Simulation summary

zinc-blende InP (F-43m), Hf on In's site, charge +1, no free-carrier scattering, 1e20 defects/cm³ / r²SCAN + T-matrix and Boltzmann transport (remark: this method missed its lab check on dopants that give free carriers; the defect's scattering is probably a little low) / phonon thermal conductivity at 200 K: 43.4 W/(m·K) / phonon thermal conductivity at 400 K: 24.4 W/(m·K) / phonon thermal conductivity at 600 K: 16.5 W/(m·K)
tungsten/molybdenum/tungsten junction (all body-centered cubic, (110) interfaces, 2 atomic layers of molybdenum), bottom layer first, strain at most 0.4%, close-packed rows parallel / r2SCAN (remark: an idealized interface) / interface distance d_int between Mo and the top W: 2.23 Å / minimum Mo–W distance between the Mo and the top W: 2.74 Å
gas-phase dissociation Al(OMe) → Al + OCH3 / CCSD(T)//ωB97X-D3(BJ) (remark: not checked against measurements) / D_0: 5.09 eV
an O vacancy near the interface of HfO2/SiO2 on Si(001), 0.5 Å into the amorphous SiO2 from interface 2, the first interface of SiO2 with HfO2, at a site bonded to 2 Hf + 1 Si / HSE06 (remark: one site in one model; the defect moves or rebonds away from this site; this method missed its lab check; includes rebonding) / mass-weighted displacement ΔQ between charge states +2 and 0: 12.6 amu^½ Å
gas-phase ion-pair formation e⁻ + MoOCl(OtBu) → MoOCl⁻ + OtBu⁺ (rearranged) + e⁻ / r²SCAN-D4//ωB97X-D3(BJ) (remark: not checked against measurements; a ground state's spin is unsure) / reaction threshold energy from thermochemistry at 0 K: 8.84 eV
clean Ru(0001), RuO4 adsorbed on a full inhibitor layer of methanesulfonic acid (bound by MeSO3H → CH3SO3* + ½ H2; 5.7 per nm²), 1.57 nm² periodic slab model / transition-state theory on optB88-vdW//r²SCAN+rVV10 (remark: not checked against measurements; each molecule is taken to wait as the bound ion; the adsorbed precursor is ionized, so this holds only at about one per cell; with estimated vibrations) / Arrhenius activation energy of molecular desorption at 250 °C: 1.53 eV / 150 °C rate constant for desorption as the intact molecule, as log10(k/s⁻¹): -2.8 / 250 °C rate constant for desorption as the intact molecule, as log10(k/s⁻¹): 0.7 / 350 °C rate constant for desorption as the intact molecule, as log10(k/s⁻¹): 3.0
Th segregant at the coincidence interface between Ir(111) and β-Si3N4(0001), A = 1.60 nm² per solute, coincidence lattice of 25:3 surface meshes, azimuthal rotation 30°, Si3N4 strained by 3.2% and 3.2% / RPBE (remark: the same calculation in r2SCAN missed its lab check; an idealized interface, with no sites tried inside the Si3N4; includes a transfer of charge that parted faces wouldn't have) / Rice-Wang change in work of separation per solute atom, solute on the Si3N4 fracture surface (negative if embrittling): 1.86 eV
clean Co(0001), reaction MoCl5 → MoCl4* + Cl* at a full inhibitor layer of (dimethylamino)trimethylsilane (bound by SiMe3(NMe2) → SiC5H14N* + ½ H2; 2.0 per nm²), 1.47 nm² periodic slab model / optB88-vdW//r²SCAN+rVV10 (remark: not checked against measurements; an unconfirmed saddle; the inhibitors move aside, over an unknown barrier) / transition-state level, with the zero of energy at the separated reactants: -3.83 eV / ΔE‡ (from the adsorbed state): 0.25 eV